| Formula | Symmetry | System | Functional | Remark | Result |
|---|---|---|---|---|---|
| (0 1 0) Co₅FeZr₆ surface | Cmmm, No. 65 | thickness t = 6.7 Å | HSE06 hybrid DFT | doubtful: it includes the strain energy of another functional's geometry | specific surface energy 2.1 J/m² |
| BiRhSr | P2₁/m, No. 11 | - | r2SCAN meta-GGA | - | computed VBM–CBM gap 0.0 eV |
| (0 1 0) CdSe₃Zn₂ surface | Cc, No. 9 | thickness t = 6.1 Å | r2SCAN meta-GGA | - | specific surface energy 0.4 J/m² |
| NiSi₂Y₂ | - | (001)-cut slab, around 9 Å in thickness, indices relative to the ordered structure's axes, outermost Y exchanged for Lu | DFT (PBEsol) | - | mean nearest-neighbor separation 2.560 Å; thickness excluding van der Waals radii 6.749 Å; substituent–host nearest-neighbor distance in the film 2.835 Å |
| AgCuZnSnSe4 | I-4 | Hf substituting for Sn, 1 in 4 | DFT (PBEsol) | - | computed electronic gap between occupied and empty levels 0.061 eV |
| Ir4Co5 | I4/mmm | - | r2SCAN meta-GGA | - | N(E) within ~0.2 eV of EF 1.099 states/eV per atom; near-EF spin polarization -27.44 %; largest atomic spin magnetic moment 1.926 μ_B |
| Mn2B | I4/mcm | (101) surface, 7.9 Å film | DFT (PBEsol) | doubtful | specific surface energy 3.6 J/m² |
| (11-20) CoPdSi₄ surface | R-3m, No. 166 | thickness t = 5.8 Å | optB88-vdW | doubtful: the cell's symmetry or starting geometry may have kept it from a lower structure | N(E) within ~0.2 eV of EF 0.515 states/eV per atom |
| Ag₂Fe₂O₅S₂Sr₃ | I4/mmm, No. 139 | neutral missing iron atom, relative to the pure elements, supercell of 28 atoms | r2SCAN meta-GGA | not the ground state; doubtful | formation energy 3.5 eV |
| ZrTaSi | - | (001) film, about 7 Å thick (on the ordered crystal's own axes) | HSE06 hybrid DFT | - | computed VBM–CBM gap 0.0 eV |
| D022 Al₃Ti | - | lead at the aluminum position (site 1 of 2), substitution level 1/27 | MACE-MPA-0 (machine-learned potential) | - | substitutional energy 1.8 eV |
| Ga₂S₂Se₂Sr | Cccm, No. 66 | - | HSE06 hybrid DFT | - | computed largest eigenvalue gap in the neighborhood of the Fermi level 3.250 eV; computed electronic gap between occupied and empty levels 3.250 eV |
| wurtzite MgTe | P63mc | P substituting for Mg, 1 in 24 | r2SCAN+D3(BJ) | doubtful: it includes the strain energy of another functional's geometry | substitutional energy 4.4 eV |
| (1 1 0) Al₄Ni₅Zr surface | P4/mmm, No. 123 | thickness t = 8.2 Å | r2SCAN+rVV10 | - | specific surface energy 1.9 J/m² |
| orthorhombic CaZrO3 | Pnma | (001) surface, 5.6 Å film | vdW-DF2 | doubtful: it includes the strain energy of another functional's geometry | specific surface energy 1.1 J/m² |
| C₃GaGe₂NSi | Pm, No. 6 | - | PET-OMAD-S (machine-learned potential) | - | bulk modulus K 186 GPa |